Calculated properties

crystal, symmetry, method, result
Mn5Si4O14, "P-1, #2", r²SCAN+U shifted to the HSE06 gap, n(589 nm) for E ⊥ bc 1.74; index of refraction at 26° to the b-axis for a wavelength of 589 nm 1.95; n(589 nm) at 12° from c 2.01
CsClF2, "Pnnm, #58", r²SCAN shifted to the HSE06 gap, "refractive index along the a axis at 589 nm 1.66; n (E ∥ b, λ = 589 nm) 1.58; refractive index along the c axis at 589 nm 1.43"
ZnTeO4, "C2/c, #15", r²SCAN shifted to the HSE06 gap, "index of refraction at 589 nm approximately perpendicular to the bc-plane 1.84; n (E ∥ b, λ = 589 nm) 1.88; n(589 nm) at 9° from c 1.94"
C10H6F2N4, "P-1, #2", r²SCAN+rVV10 shifted to the HSE06 gap, n(589 nm) at 34° from c 1.52; index of refraction at 47° to the a-axis for a wavelength of 589 nm 2.22; index of refraction at 39° to the b-axis for a wavelength of 589 nm 2.47
TlTaO3, "P-31c, #163", r²SCAN shifted to the HSE06 gap + spin-orbit coupling, RI at 589 nm (polarization ⊥ c) 2.31; refractive index along the c axis at 589 nm 2.26
Sr3Cu2Cd2Sb4, P-3m1, r²SCAN+rVV10 shifted to the HSE06 gap, RI at 589 nm (polarization ⊥ c) 4.74; refractive index along the c axis at 589 nm 4.45
MgCdTi2O6, R3, r²SCAN shifted to the HSE06 gap, RI at 589 nm (polarization ⊥ c) 2.23; refractive index along the c axis at 589 nm 2.07
K2NaCrO4, "I-4, #82", r²SCAN+U shifted to the HSE06 gap, RI at 589 nm (polarization ⊥ c) 1.76; refractive index along the c axis at 589 nm 1.75